compound & space group & case & functional & remark & result \\
\hline
NaBiH6 & R-3 & -0.75% biaxial strain in the (0001) plane & PBE & doubtful & lattice parameter a 5.047 Å; c 15.01 Å \\
EuPbS$_{2}$ & R$\bar{3}$m, No. 166 & under biaxial strain of -4.5% in the (0001) plane & PBE & - & lattice parameter a 4.024 Å; c 21.54 Å; density 6.980 g cm⁻³; average distance from each atom to its closest neighbor 2.911 Å; minimum first-shell distance around Eu 2.885 Å; d$_{max}$ from Eu to its first coordination shell 2.885 Å \\
ordered Hf$_{0.75}$Zr$_{0.25}$N & P$\bar{1}$, No. 2 & C2/m ordered phase, 42% dissimilar pairs & PBEsol & - & lattice parameter a 3.186 Å; b-axis length 5.516 Å; c 5.526 Å; density 12.39 g cm⁻³; average distance from each atom to its closest neighbor 2.238 Å \\
lithium orthotitanate & Cmcm, No. 63 & - & PBE & - & lattice parameter a 7.965 Å; b-axis length 7.448 Å; c 6.172 Å; density 2.533 g cm⁻³; average distance from each atom to its closest neighbor 1.894 Å; minimum first-shell distance around Ti 1.837 Å \\